Computed values

When Al3 B2 O16 Si2 V3 (space group No. 1) is calculated with HSE06, the largest atomic magnetic moment is 1.46 μ_B, the μ_0M_s is 0.10 T and the energy by which FM order is favored over the best competing order is -3 meV per magnetic atom.
We ran a test of r²SCAN+U's magnetic order (no splitting calculated) on Li2Ni2Mo3O12 (space group C2/c) (remark: not an altermagnet) and found that its average altermagnetic spin splitting (HSE06) is 0.000 eV.
When Cu2 O4 Si1 (space group No. 141) is calculated with r²SCAN+U, the volumetric mass density is 5.07 g/cc and the decomposition energy (negative if stable) is 52 meV/atom.
We ran r2SCAN on antifluorite Rh2As and found that its volumetric mass density is 10.11 g/cc, its decomposition energy (negative if stable) is -116 meV/atom, its energy of cohesion is 5.11 eV per atom and its DOS(E_F) is 0.34 per eV per atom.